Calculated properties

hexagonal Ti2Ta (space group No. 191) by PET-MAD-S 1.6 (machine-learned potential) -> arithmetic mean of the Voigt and Reuss shear moduli 33.97 GPa, Young's modulus E in the Hill approximation 93.29 GPa, C11 191.2 GPa, C12 85.53 GPa, C13 90.68 GPa, C33 186.4 GPa